Calculated properties

- PdSe6I2 (P-1): optB86b-vdW (remark: the crystal is unstable) ΔE for release of solid I -0.14 eV per I atom
- PdSe2I6 (P-1): optB86b-vdW (remark: the crystal is unstable) ΔE for release of solid I -0.065 eV per I atom